DFT results

FeCo5Zn2 (I4/mmm)
functional: BEEF-vdW
density of states N(E) averaged over approximately EF ± 0.2 eV: 0.843 states/eV per atom
spin polarization ratio near the Fermi energy: -56.91 %
largest local magnetic moment (spin contribution): 2.692 μ_B

L12 Ag3In
functional: MVS
density of states N(E) averaged over approximately EF ± 0.2 eV: 0.284 states/eV per atom
avg. Fermi velocity vF: 12.96 10⁵ m/s

Ag3Sn (P63/mmc)
functional: DFT-PBEsol
density of states N(E) averaged over approximately EF ± 0.2 eV: 0.270 states/eV per atom

Ta6WMo (I4/mmm)
functional: DFT-r2SCAN
density of states N(E) averaged over approximately EF ± 0.2 eV: 1.061 states/eV per atom

Ru9Ni (P-6m2), -2.4% biaxial strain in the (0001) plane
functional: DFT-r2SCAN
density of states N(E) averaged over approximately EF ± 0.2 eV: 0.845 states/eV per atom
strain-induced change in total energy: 36.20 meV per atom
mean in-plane stress σ∥ (positive = tensile): -18.78 GPa

Mg2Sn2Se3Te (Amm2)
functional: rVV10
density of states N(E) averaged over approximately EF ± 0.2 eV: 0.038 states/eV per atom

NiSi (Pmmn), +3.6% shear, axes [010] and [100]
functional: HSEsol
density of states N(E) averaged over approximately EF ± 0.2 eV: 0.190 states/eV per atom
avg. Fermi velocity vF: 8.063 10⁵ m/s

NiGaGe2O6 (R3)
functional: DFT-PBEsol
density of states N(E) averaged over approximately EF ± 0.2 eV: 0.382 states/eV per atom
spin polarization ratio near the Fermi energy: -79.68 %
largest local magnetic moment (spin contribution): 1.325 μ_B

PdNiSn2 (P4mm), +4.5% biaxial (001) strain at constant perpendicular cell length
functional: DFT (LDA)
density of states N(E) averaged over approximately EF ± 0.2 eV: 0.487 states/eV per atom
avg. Fermi velocity vF: 5.085 10⁵ m/s

CdMn3Se2Te2 (R3m), fixed CdZn3Se2Te2 cell
functional: DFT-PBEsol
density of states N(E) averaged over approximately EF ± 0.2 eV: 0.453 states/eV per atom
spin polarization ratio near the Fermi energy: -39.73 %
largest local magnetic moment (spin contribution): 4.258 μ_B

PtPd7 (Cmmm), +1.5% uniaxial strain along [001]
functional: DFT-PBEsol
density of states N(E) averaged over approximately EF ± 0.2 eV: 2.085 states/eV per atom
strain-induced change in total energy: 0.870 meV per atom
uniaxial stress (tension positive): 1.533 GPa

BaZn2Bi2 (I4/mmm), +0.5% uniaxial strain along [110]
functional: BEEF-vdW
density of states N(E) averaged over approximately EF ± 0.2 eV: 0.275 states/eV per atom